First-principles data

Q: What does HSE06 on r2SCAN geometries give for an In atom (bonded to 5 O at 2.11 to 2.15 Å) in amorphous In-Ga-Zn oxide (In:Ga:Zn = 3:2:1) (defect-free, quenched sample 3) (remark: such values missed their lab check, which had only other elements; a learned potential made the glass)?
A: The quadrupole coupling C_Q of ¹¹⁵In is -168 MHz.

Task: estimate the PW6B95-D3(BJ)//ωB97X-D3(BJ) result for the pre-reaction complex of the gas-phase oxidative addition Rh(acac)(CO) + PH3 → RhH(acac)(PH2)(CO) (singlet; acac: acetylacetonate) (remark: not checked against measurements).
Answer: enthalpy at 298 K relative to the separated reactants -181.9 kJ/mol

Q: What does r2SCAN on HSE06 geometries give for Nb on Si's site in beta-Si3N4 (P63/m) (charge -1, spin 1, about Cs symmetry, nucleus: N with 2 Si at 1.66 to 1.67 Å and 1 Nb at 2.02 Å, 2.02 Å from the atom with the most spin, mean of 2 alike) (remark: in a test radical the isotropic part was over 25% off the all-electron value)?
A: The isotropic ¹⁴N hyperfine coupling a is -0.08 MHz and the axial ¹⁴N hyperfine coupling b (A∥ = a + 2b) is 1.23 MHz.

Q: What does optB88-vdW//rev-vdW-DF2 give for Si2H6* → SiH3SiH2* + H* on Si-terminated C54-TiSi2(111) with 15.4 F/nm² preadsorbed (slab area 1.36 × 10⁻¹⁴ cm² per cell) (remark: the same calculation in rev-vdW-DF2 missed its lab check on clean surfaces' barriers; the layer has a lower arrangement that the search missed; the surface itself rearranges; counts from the reactant's rearranged layer; the top may be too high, as its layer is in a higher form than the reactant's; may include a further rebuilding of the surface)?
A: The energy of the transition state relative to the gas-phase reactant is 1.19 eV.

Task: estimate the hybrid DFT (HSE06) result for W_Hf-Y_Hf in ordered Hf0.5Zr0.5O2 (Pc, No. 7) (chemically ordered alloy, most stable configuration at every charge state) (remark: it may have changed its form; not checked against measurements).
Answer: change in formation energy at +2% biaxial strain in the (001) plane (charge +1, Fermi level at the valence band top) -309 meV

Task: estimate the RPBE on rescaled r2SCAN geometries result for Ar bound to a monovacancy in Ti (P63/mmc, No. 194) (remark: not checked against measurements).
Answer: log10 of the vacancies per host atom needed to trap half of the Ar (100 °C) -39.5, log10 of the vacancies per host atom needed to trap half of the Ar (400 °C) -22.7 and log10 of the vacancies per host atom needed to trap half of the Ar (800 °C) -14.9

Task: estimate the PBEsol on HSE06 geometries result for B on N's site in BN (F-43m) (charge +3, spin 1/2, about C1 symmetry, nucleus: B with 3 N at 1.48 to 1.60 Å and 1 B at 1.67 Å, 1.67 Å from the atom with the most spin) (remark: this charge is never the stable one).
Answer: isotropic ¹¹B hyperfine coupling a 29.4 MHz, axial ¹¹B hyperfine coupling b (A∥ = a + 2b) 10.6 MHz and net spin on the atom (in its Voronoi cell) 0.110 electrons

Q: What does rev-vdW-DF2 give for the dissociation of adsorbed CoCl2 into adsorbed CoCl and Cl on Co/Si-terminated CoSi(100) with 5.1 preadsorbed I atoms per nm² (slab area 1.17 × 10⁻¹⁴ cm² per cell) (remark: this method puts whole depositions too far uphill; the layer rearranges into a higher form than its reference, and a lower one may exist; the search may have missed a lower arrangement of the layer)?
A: The reaction energy (each species adsorbed separately) is 0.00 eV.

Task: estimate the optB86b-vdW on r2SCAN geometries result for Ti diffusion via vacancies in Ni2Al3 (P-3m1, No. 164) (occupying the Ni lattice site, associated with a missing Ni atom) (remark: not checked against measurements).
Answer: solute-vacancy binding energy (positive if they attract) 1.25 eV

Task: estimate the HSE06 on r2SCAN geometries result for F-43m 3C-SiC with Be impurities filling 3.12% of the C sites (N_Be = 1.5×10²¹ cm⁻³) (ordered neutral dopants, r2SCAN lattice parameters of the pristine host, site symmetry -42m, spin-orbit coupling neglected) (remark: not checked against measurements; another form is close in energy, and other methods may prefer it; the valence band edge is ill-defined).
Answer: calculated mean energy of the third-lowest minority-spin impurity band in the gap (above the valence band edge) 2.19 eV, calculated bottom of the third-lowest minority-spin impurity band in the gap (above the valence band edge) 2.03 eV, calculated top of the third-lowest minority-spin impurity band in the gap (above the valence band edge) 2.33 eV, filling of the third-lowest minority-spin impurity band in the gap 0.0 %, share on Be of the third-lowest minority-spin impurity band in the gap 26 % and share on Be's neighbors of the third-lowest minority-spin impurity band in the gap 33 %

Q: What does DFT (r2SCAN) give for an O atom (bonded to 2 Ga and 1 Zn at 1.87 to 1.98 Å) in amorphous Ga-Zn oxide (Ga:Zn = 5:1) (defect-free, quenched sample 8) (remark: such values missed their lab check; a learned potential made the glass)?
A: The quadrupole coupling C_Q of ¹⁷O is -2.81 MHz and the field-gradient asymmetry η is 0.48.

Q: What does optB88-vdW on rev-vdW-DF2 geometries give for an ordered monolayer of the thiol C8H18S (R-SH → RS* + H*, R = octyl, H* on a surface anion) on bare (1-102) surface of α-Al2O3 (areal density 4.11 nm⁻², 1-molecule supercell) (remark: this kind of calculation missed its lab check; such changes were mostly too negative)?
A: The change in work function on coating (the step in the vacuum level, with no band bending) is 0.24 eV.

Q: What does HSE06 ΔSCF on r2SCAN geometries give for a Ga atom (with a share of the trapped electrons; neighbours O at 1.90, 1.91 and 1.93 Å; nearest metal Zn at 2.60 Å; 5.35 Å from the defect) at interstitial H (charge -1; as a hydroxyl; nearest metals Zn at 2.5 Å, Zn at 2.6 Å, Ga at 2.7 Å, Zn at 2.7 Å and Ga at 2.7 Å) in a-Ga-Zn-O (cation ratio Ga:Zn = 1:2) (remark: not checked against measurements; a learned potential made the glass; metals trap two of the electrons, and in HSE06 such forms are almost never as stable as charge +1; includes a lasting rearrangement of the glass; without the cell's charged background, about 0.2 eV higher per unit of positive charge)?
A: The core-level Ga 2p binding-energy shift (relative to its element's mean in the defect-free film) is -0.57 eV.

Task: estimate the DFT (r2SCAN) result for Nb_W-H_i in 2H-WS2 (P63/mmc, No. 194) (2H polytype, at the measured lattice, charge 0, C2v symmetry, atom: the defect's H, with 2 W and 1 Nb as neighbours).
Answer: single-atom (Einstein) wavenumber (stiffest axis, with all other atoms held) 1614 cm-1, single-atom (Einstein) wavenumber (middle axis, with all other atoms held) 1589 cm-1 and single-atom (Einstein) wavenumber (softest axis, with all other atoms held) 748 cm-1

Q: What does PW6B95-D3(BJ)//ωB97X-D3(BJ) give for the oxidative addition IrH(CO)3(g) + Si2H6(g) → IrH(SiH3)2(CO)3(g) (remark: the same calculation in ωB97M-V missed its lab check on transition metals' reaction enthalpies)?
A: The reaction enthalpy at 298 K is -136.8 kJ/mol.

Task: estimate the DFT (r2SCAN) result for Si-doped InSb (F-43m, 4.5×10²⁰ cm⁻³, 3.12% of In sites substituted) (neutral dopants periodically arranged on sites of -43m symmetry, undoped lattice constants from r2SCAN+rVV10) (remark: not checked against measurements).
Answer: mean nearest-neighbor distance of Si 2.650 Å, displacement of Si from the lattice site 0.00 Å and mean nearest-neighbor distance of the replaced atom in the undoped host 2.824 Å

Task: estimate the r2SCAN+rVV10 result for a top Hf atom (originally bonded to 6 F) carrying 3 Me2amd (the surface has 3 F fewer; Me2amd = N,N'-dimethylacetamidinate) on amorphous-phase HfF4 (periodic surface cell, 1.39 nm² in area) (remark: a state may be metastable; one site of one small amorphous model).
Answer: Bader charge of the Hf atom 2.65 e, total Bader charge of the ligands -1.61 e, outward displacement of the Hf atom 2.10 Å, length of the Hf atom's shortest bond to the surface 2.16 Å and number of the Hf atom's remaining bonds to the surface 2

Task: estimate the TASK result for an As vacancy near the interface of Al2O3 on In0.5Ga0.5As(110) (3.1 Å into the In0.5Ga0.5As from interface 1, the upper (110) face of In0.5Ga0.5As against Al2O3, at a site bonded to 2 Ga + 2 In) (remark: one site in one model; shallow levels aren't counted; includes a wider rearrangement of the stack).
Answer: stable charge with the Fermi level at the VBM of In0.5Ga0.5As 1 e and stable charge with the Fermi level at the CBM of In0.5Ga0.5As -1 e

Q: What does LAK on r2SCAN geometries give for an O atom (bonded to 1 In and 2 Ga; 3.92 Å from the defect) at an O vacancy holding one H (charge -1; as H on metal; the missing O was bonded to 2 In and 1 Ga; nearest metals In at 1.9 Å, In at 1.9 Å, Ga at 1.9 Å, In at 3.3 Å and Ga at 3.5 Å) in a-In-Ga-O (cation ratio In:Ga = 1:2) (remark: such values missed their lab check; a learned potential made the glass; metals trap two of the electrons, and in HSE06 such forms are almost never as stable as charge +1)?
A: The quadrupole coupling C_Q of ¹⁷O is 4.55 MHz.

Task: estimate the CCSD(T)//ωB97X-D3(BJ) result for the gas-phase dissociative electron attachment e⁻ + NiCl2(NCMe) → NiCl(NCMe)⁻ (rearranged) + Cl (NCMe: acetonitrile) (remark: not checked against measurements; a large triples correction).
Answer: thermochemical threshold energy at 0 K 1.17 eV

Task: estimate the LC-ωPBE-D3(BJ)/SMD//B3LYP-D4 result for neutral Si–O bond hydrolysis in Si(OH)3–OSi(OH)3 (SiO2 cluster model) in water (6 additional explicit water molecules, pure water, associative mechanism) (remark: this method missed its lab check; in ωB97M-V/SMD it lies below a neighboring minimum, so is no barrier from that side).
Answer: Gibbs energy of the first transition state relative to the separated reactants (Si-O forms, 25 °C) 41.0 kJ/mol, Gibbs energy of the second transition state relative to the separated reactants (H transfer, 25 °C) 58.3 kJ/mol, Gibbs energy of the third transition state relative to the separated reactants (H transfer, 25 °C) 61.0 kJ/mol and Gibbs energy of the fourth transition state relative to the separated reactants (Si-O breaks, 25 °C) 62.8 kJ/mol

Q: What does r2SCAN+rVV10 give for the band of the antisymmetric Ga-N stretch of N bonded to three Ga and Hf (mixed with the symmetric Hf-N stretch of N bonded to three Ga and Hf; the highest in wavenumber of 3 such; one mode per cell) at the reacting site after the step Hf(NMe2)4 → Hf(NMe2)3* + NMe2* on bare (10-10) surface of GaN (computational cell 1.0 nm² in area) (remark: not checked against measurements; the product may have lower forms)?
A: The infrared intensity (per cell, field normal to the surface) is 36 km/mol.

Task: estimate the RPBE result for Sn at the Ir(111)/β-Si3N4(0001) coincidence interface (solute coverage 1 atom per 1.60 nm², 25:3 coincidence cell, 30° rotation, Si3N4 strained 3.2% and 3.2%) (remark: the same calculation in r2SCAN missed its lab check; an idealized interface, with no sites tried inside the Si3N4; the fracture surfaces are metastable).
Answer: Rice-Wang change in the work of separation per solute atom (negative if embrittling) (solute on the Ir fracture surface) -0.57 eV

Q: What does optB88-vdW//rev-vdW-DF2 give for the loss of one O atom from adsorbed N2O to the Mo(110) surface, leaving N2* and O*, at a CH2CHCHCH2 precoverage of 1.8 per nm² (slab area 1.12 × 10⁻¹⁴ cm² per cell) (remark: the same calculation in rev-vdW-DF2 missed its lab check on clean surfaces' barriers; the layer rearranges into a higher form than its reference, and a lower one may exist; an adsorbed state may be short-lived; it may split as it lands; the layer has a lower arrangement that the search missed; no saddle, as the path falls straight to the products; the top lies below the separated reactants or products)?
A: The energy of the proposed path's top above the adsorbed reactant is -0.08 eV.

Q: What does HSE06 on r2SCAN geometries give for an In atom (neighbours O at 2.10, 2.10, 2.13 and 2.17 Å; nearest metal In at 3.25 Å; 2.25 Å from the defect) with the most spin in its sphere at an O vacancy holding one H (charge 0; as H on metal; the missing O was bonded to 2 In and 2 Ga; nearest metals Ga at 2.0 Å, In at 2.1 Å, Ga at 2.2 Å, In at 2.2 Å and Zn at 3.4 Å) in amorphous mixed oxide of indium, gallium and zinc in the atomic proportions 2:3:1 (remark: not checked against measurements; a learned potential made the glass; it may ionize in a larger cell; this method's Ga and In couplings were 30 to 70% too small in two measured radicals; the isotropic part lacks core polarization; this form is never the stable one in HSE06)?
A: The isotropic ¹¹⁵In hyperfine coupling is 4074 MHz, the principal ¹¹⁵In hyperfine value (smallest in size) is 3995 MHz, the principal ¹¹⁵In hyperfine value (middle in size) is 4000 MHz and the principal ¹¹⁵In hyperfine value (largest in size) is 4226 MHz.

Q: What does DFT (r2SCAN) give for an O atom (bonded to 4 Zn; 3.03 Å from the defect) at an O vacancy (charge 0; the missing O was bonded to 2 In and 2 Zn; nearest metals Zn at 1.4 Å, In at 1.8 Å, Zn at 1.9 Å, In at 2.5 Å and In at 3.5 Å) in amorphous mixed oxide of indium, gallium and zinc in the atomic proportions 2:1:3 (remark: such values missed their lab check; a learned potential made the glass; the sign means little, as η is near 1)?
A: The quadrupole coupling C_Q of ¹⁷O is 1.08 MHz and the field-gradient asymmetry η is 0.99.

Q: What does TASK give for an O vacancy defect near the interface of an amorphous Al2O3 film with a β-Ga2O3(-201) substrate (6.0 Å into the β-Ga2O3 layer from interface 1, site with 4 gallium neighbours) (remark: one site in one model; a metastable level in HSE06; the same calculation in HSE06 missed its lab check)?
A: The transition level above valence band of β-Ga2O3 (+2/+1) is 2.77 eV and the transition level above valence band of β-Ga2O3 (+1/0) is 2.16 eV.

Q: What does hybrid DFT (HSE06) give for ZrO2:(Si,Ce) in the polar Pca2₁ phase, on 3.12% and 3.12% of cation sites respectively (stress-free, Zr30SiCeO64 SQS supercell, one configuration)?
A: The mean static permittivity (at fixed strain) is 26.5, the static permittivity along the long axis a (at fixed strain) is 21.2, the static permittivity along b (at fixed strain) is 28.7 and the static permittivity along the polar axis c (at fixed strain) is 29.7.

Task: estimate the ωB97M-V/SMD//B3LYP-D4 result for the Si-Si bond of SiF-Si at a corner of an H-terminated ten-atom silicon cluster (a (111) surface model), oxidized by H2O2 in the presence of HCl in water (1 mol dm⁻³ preassociated etchant, 3 further water molecules treated explicitly, oxidation in more than one elementary step) (remark: this method missed its lab check; the change with temperature is unreliable).
Answer: Gibbs energy barrier at 80 °C (largest rise from the reactants or any minimum reached first) 110.9 kJ/mol and log10 of the Eyring rate per bond in s⁻¹ (80 °C, 1 mol/L of preassociated etchant) -3.5

Q: What does r2SCAN ΔSCF on HSE06 geometries give for an N atom (bonded to 3 Ga at 1.84 to 1.85 Å; 2.2 Å from the defect's centre; 3.5 Å into the GaN from the interface at the N face (000-1) of GaN) at a Ga vacancy (charge -3; 4.2 Å into the GaN from the interface at the N face (000-1) of GaN) in a stack of GaN(0001) with an overlayer of Al2O3 (remark: atoms' shifts narrowly missed their lab check; one small model of the interface; the glass has partly ordered)?
A: The core-level N 1s binding-energy shift (relative to the mean line inside the GaN without the defect) is -2.46 eV.

Task: estimate the r2SCAN+rVV10 result for the reaction Si-O + H2 → Si-H + H-O of one molecule with one Si-O bond in amorphous Si4O5N2 (at one 1.69 Å bond picked for a low transition state, with the attacked Si bonded to 3 N and 1 O, and the leaving O to 2 Si at an angle of 94° to the bond) (remark: a learned potential made the glass).
Answer: calculated gap of the cell at Γ (before the molecule comes) 3.99 eV, calculated gap of the cell at Γ (with the molecule beside it, before it reacts) 4.11 eV, calculated gap of the cell at Γ (at the transition state) 3.87 eV and calculated gap of the cell at Γ (in the product) 4.00 eV

Q: What does r2SCAN+rVV10 give for the reaction HF(g) → F(surface) + 1/2 H2(g) on initially clean Ag(111) after adsorption of 6.9 F atoms per nm² (periodic surface cell, 0.86 nm² in area) (remark: this method missed its lab check)?
A: The mean reaction energy (from zero up to this coverage) is 0.06 eV.